1. product complex of the gas-phase protolysis Ir(cod)Cp + N2H4 → Ir(NH2NH)(cod) + CpH, singlet; cod: 1,5-cyclooctadiene: ωB97M-V//ωB97X-D3(BJ) (remark: not checked against measurements) enthalpy at 298 K relative to the separated reactants 81.7 kJ/mol
2. post-reaction complex of the gas-phase protolysis ReF6 + N2H4 → Re(NH2NH)F5 + HF, multiplicity: doublet: PW6B95-D3(BJ)//ωB97X-D3(BJ) (remark: not checked against measurements; spin-contaminated; strong spin-orbit coupling is left out) enthalpy at 298 K relative to the separated reactants -129.5 kJ/mol
3. reaction Ni(tmeda)Cl2(g) + 5/3 Al(CH3)3(g) → NiAl(s) + 2/3 AlCl3(g) + tmeda(g) + 5/2 C2H4(g) + 5/2 H2(g), tmeda: tetramethylethylenediamine: rev-vdW-DF2 (remark: this method missed its lab check, putting depositions too far uphill) electronic reaction energy -0.13 eV, reaction free energy with each gas at 1 bar (200 °C) -2.85 eV, reaction free energy with each gas at 1 bar (300 °C) -3.30 eV, reaction free energy with each gas at 1 bar (400 °C) -3.76 eV
4. α-cristobalite SiO2(101) at a hydroxyl coverage of 4.9 nm⁻² (one OH per silanol Si), reaction O-H* + SiMe3(NHSiMe3) + H2O → O-SiMe3* + SiMe3(NH2) + H2O (first ligand exchange), periodic cell with a 1.63 nm² cross section: RPBE//r2SCAN+rVV10 (remark: r2SCAN+rVV10 missed its lab check on barriers; a lower path may exist) activation barrier (from the adsorbed state) 1.37 eV, transition-state energy (relative to the separated reactants) 1.29 eV, reverse barrier (from the adsorbed products) 2.12 eV, overall barrier (largest rise from any state to a later one, desorption included) 1.37 eV
5. bilayer of WSiGeN4 (N-Si-N-W-N-Ge-N from the bottom) in AbBcBbA BcCaCcB stacking, site letters run upward through the stack, cations lowercase and anions uppercase: HSE06 on r2SCAN+rVV10 geometries (remark: not checked against measurements) valence band maximum relative to the vacuum above (at Γ) -5.840 eV, share of the valence band maximum on layer 1 from the bottom 2 %, share of the valence band maximum on layer 2 from the bottom 98 %, conduction band minimum relative to the vacuum above (at K) -4.037 eV, share of the conduction band minimum on layer 1 from the bottom 100 %, share of the conduction band minimum on layer 2 from the bottom 0.00 %
6. 2H-AlN, H_{i}–Ti_{Al} center, μ_tot(q = +1) = 1 μB, μ_tot(q = 0) = 0 μB, q = 0 in a metastable atomic configuration: DFT-HSE06 (remark: one charge is never the lowest (negative U); a lower electronic state was found; such values missed their lab check) emission width at 0 K (hole capture at charge 0) 0.54 eV
7. hydroxylated β-Ga2O3(010) with 5.8 terminal and 5.8 bridging OH per nm², etch step *Ga + *OH + HF(g) + H2O(g) → *Ga-F + H2O(g) + H2O(g) (HF turning OH into H2O, with H2O as the proton's relay), periodic slab with a lateral area of 1.37 nm²: rev-vdW-DF2//r2SCAN+rVV10 (remark: not checked against measurements; a barrierless path may exist; a higher saddle may lie on the way; the saddle covers only a later part of the step; the saddle covers only part of the step) reverse barrier (from the adsorbed products) 0.09 eV
8. In2O3 in the amorphous state, reaction In-O + H2S → In-SH + H-O of one molecule with one In-O bond, for one 2.12 Å In–O bond chosen for its low-energy transition state, attacked In coordinated by 6 O, leaving O by 3 In, In–O–In angles 93° and 102° to that bond: r2SCAN+rVV10 (remark: a learned potential made the glass; other bonds change too; the molecule falls apart with no barrier) zero-point correction to the reaction energy (from the free gas and the empty glass) 0.20 eV
9. O-vacancy defect near the interface of an amorphous La2O3 film on amorphous SiO2, 2-coordinated site (all Si) in amorphous SiO2, 3.3 Å away from interface 2: TASK (remark: one site in one model; a metastable level in HSE06; a nearby site is lower; a lower state of another sort isn't counted; the same calculation in HSE06 missed its lab check) transition level above valence band of amorphous La2O3 (+2/+1) 1.11 eV
10. a-Ga-Zn-O (cation ratio Ga:Zn = 2:1), O atom (of a hydroxyl; neighbours Ga at 1.86 Å (which has 4 O), Zn at 1.93 Å (4 O); H at 1.001 Å; 1.0 Å from the defect) at interstitial H (charge +1; as a hydroxyl; nearest metals Zn at 2.3 Å, Ga at 2.4 Å, Zn at 2.6 Å, Zn at 2.8 Å and Ga at 3.1 Å): r2SCAN with half a core hole (remark: such values missed their lab check; a learned potential made the glass) shift of the onset of the O K-edge absorption (relative to the same atom without the defect) 1.68 eV, shift of the centroid of the O K-edge absorption (relative to the same atom without the defect) 1.54 eV
11. a-HfO2 with 6.7 surface OH sites per nm², band of the O-H stretch of hydrogen-bonded OH bonded to two Hf (one mode per cell) at the reacting site before the step O-H* + MoO2Cl2 → O-MoO2Cl* + HCl, lateral cell size 1.2 nm²: DFT-PBEsol (remark: such values missed their lab check in r2SCAN+rVV10; one small patch, and a learned potential made the glass) harmonic wavenumber 3331 cm-1
12. bare Cu(111) surface, C atom (in CH3; bonded to 3 H, and to 3 Cu of the surface; one of 2 alike) of the adsorbed product of the step AlMe2* → AlMe* + Me* (earlier: AlMe3 monomer dissociates at its bond to Me), at a coverage of 1.14/nm²: r2SCAN ΔSCF on r2SCAN+rVV10 geometries (remark: its lab check passed, but had no case like this; the product may have lower forms) core-level C 1s binding energy (from the Fermi level, calibrated to one measured line) 283.70 eV
13. gaseous AlMe2(SiCl3), name: dimethyl(trichlorosilyl)aluminium: binary-encounter-Bethe (BEB) theory on G0W0 levels//ωB97X-D3(BJ) (remark: not checked against measurements) electron-impact ionization rate coefficient (Maxwellian electrons, kT = 2 eV) 5e-16 m³/s, electron-impact ionization rate coefficient (Maxwellian electrons, kT = 3 eV) 4.6e-15 m³/s, electron-impact ionization rate coefficient (Maxwellian electrons, kT = 5 eV) 3.2e-14 m³/s, electron-impact ionization rate coefficient (Maxwellian electrons, kT = 10 eV) 1.7e-13 m³/s
14. HfZrO4 (Pc, #7), H_{i}–Mg_{Hf} center, spin-polarized, total moment 0 μB at charge state +1 and 1 μB at charge state 0: DD-r2SCAN (remark: one charge is never the lowest (negative U)) transition level above valence band (+1/0) 1.80 eV, transition level below conduction band (+1/0) 4.53 eV
15. gaseous PdCl, name: palladium monochloride: binary-encounter-Bethe (BEB) theory on G0W0 levels//ωB97X-D3(BJ) (remark: not checked against measurements) peak total electron-impact ionization cross section 10.3 Å², electron energy at the peak of the ionization cross section 74 eV
16. dissociation SiH3Cl* → SiH3* + Cl* on the mixed Ru/Si-terminated RuSi(110) surface (CsCl structure) precovered with 2.1 tmm per nm², 0.97 nm² cell, tmm: trimethylenemethane: harmonic transition-state theory on r2SCAN+rVV10//rev-vdW-DF2 (remark: the same calculation in rev-vdW-DF2 missed its lab check on clean surfaces' barriers; it may split as it lands; the barrier may be too high, as the path starts above the reactants' lowest state; the path may rise further; only an estimate, as no saddle converged) log10 of the forward rate constant in s⁻¹ (200 °C) 4.1, log10 of the forward rate constant in s⁻¹ (300 °C) 5.6, log10 of the forward rate constant in s⁻¹ (400 °C) 6.6
17. monoclinic ZrO2, Y_{Zr}–Ta_{Zr} center, most stable configuration of each charge state: DFT-r2SCAN (remark: not checked against measurements) relaxation volume (charge -1, Fermi level at the valence band top) 4.3 Å³, relaxation volume (charge -1, Fermi level at the conduction band bottom) 4.2 Å³
18. O vacancy in the near-interface region of amorphous Al2O3 on a single MoS2 layer, interface 1, 6.2 Å into a-Al2O3, site CN = 3 (Al), εF at VBM of ML-MoS2, μ set by the O2 molecule: HSE06+D3(BJ) (remark: one site in one model; not checked against measurements) formation energy (charge +1) 4.51 eV, formation energy (charge 0) 7.01 eV
19. elementary step HCOOH* → HCO* + OH* over Mo(110) at an (EtCp) precoverage of 2.3 per nm², simulation cell of 1.75 nm² in the surface plane: harmonic transition-state theory on RPBE//rev-vdW-DF2 log10 of the forward rate constant in s⁻¹ (200 °C) 3.1, log10 of the forward rate constant in s⁻¹ (300 °C) 4.9, log10 of the forward rate constant in s⁻¹ (400 °C) 6.1, log10 of the backward rate constant in s⁻¹ (300 °C, per site at unit coverages) -2.3
20. surface decomposition of PF3* to PF2* + F* on the Al termination of Ni2Al3(10-11): optB88-vdW//rev-vdW-DF2 (remark: not checked against measurements; an adsorbate has partly split) reaction energy (each species adsorbed separately) -0.78 eV
21. alpha-GaN, Rh_{Ga} center, charge +1, spin 1/2, about C1 symmetry, nucleus: N with 3 Ga at 1.94 to 1.99 Å and 1 Rh at 1.98 Å, 1.98 Å from the atom with the most spin: DFT-HSE06 net p spin on the atom (in its PAW sphere) 0.080 electrons
22. a-In-Zn-O (cation ratio In:Zn = 2:1), Zn atom (bonded to 4 O; 3.51 Å from the defect) at an O vacancy holding one H (charge -1; as H on metal; the missing O was bonded to 3 In; nearest metals In at 1.7 Å, In at 1.9 Å, In at 2.2 Å, In at 3.3 Å and In at 3.7 Å): DFT-r2SCAN (remark: such values missed their lab check; a learned potential made the glass; it may ionize in a larger cell; metals trap two of the electrons, and in HSE06 such forms are almost never as stable as charge +1) quadrupole coupling C_Q of ⁶⁷Zn 19.2 MHz, field-gradient asymmetry η 0.73
23. 4H-SiC, B_{C}–As_{Si} center, 4H polytype, charge +1, spin 1/2, on the quasi-cubic site of C and the quasi-cubic site of Si, about C1 symmetry, nucleus: C with 4 Si at 1.89 to 1.91 Å, 3.07 Å from the atom with the most spin, mean of 2 alike: r2SCAN on HSE06 geometries (remark: probably depends on the cell's size; in a test radical the isotropic part was over 25% off the all-electron value) isotropic ¹³C hyperfine coupling a 19.3 MHz, axial ¹³C hyperfine coupling b (A∥ = a + 2b) 10.2 MHz
24. diamond cubic Si (Fd-3m), Bi on Si's site next to a vacancy of Si, charge +1, spin 1, about Cs symmetry, nucleus: Si with 4 Si at 2.35 to 2.36 Å, 5.89 Å from the atom with the most spin, mean of 2 alike: DFT-HSE06 (remark: the ground state is unsure; the isotropic part lacks core polarization) principal ²⁹Si hyperfine value (smallest in size) -4.17 MHz, principal ²⁹Si hyperfine value (middle in size) -4.25 MHz, principal ²⁹Si hyperfine value (largest in size) -6.87 MHz